First-principles data

Calculations on Sn4TeSe3 (Pm-3m) with PBE (remark: doubtful: the cell and its end members may not have kept one structure) yield a ΔE_mix vs. Fm-3m SnTe and Fm-3m SnSe of 22.97 meV/atom. With HSE06, we obtain for Sn2TeSe (P4/mmm) (remark: doubtful: it includes the strain energy of another functional's geometry) a ΔE_mix vs. Fm-3m SnTe and Fm-3m SnSe of 14.90 meV/atom.